At the DFT-r2SCAN level, monoclinic Sc6PtAl3 [P21/m, monoclinic] shows a magnetisation of 0.083 T and a spin polarisation at Fermi level of 8 %. According to DFT-r2SCAN, monoclinic TaCoIr [C2/m, monoclinic] has a magnetisation of 0.37 T and a spin polarisation at Fermi level of 18 %.